DFT results

r²SCAN+rVV10 run on Li3Bi5(PO4)6 (P1) finished: ΔH_f = -2.19 eV atom⁻¹
r2SCAN run on (112̄1) MnPd₅ surface (P6̄2m) finished: surface energy σ = 1.61 J/m²
AMSET without the carriers' screening of phonons (r²SCAN's bands fitted to HSE06's, with spin-orbit coupling) run on CdAlBiTe (R3m) finished: polar optical phonon scattering rate of electrons in the pure crystal at 900 K = 23.6 per ps
linear response in r²SCAN run on Nb₃Mo₃Al₂ (R32) finished: electron-phonon coupling constant λ = 0.93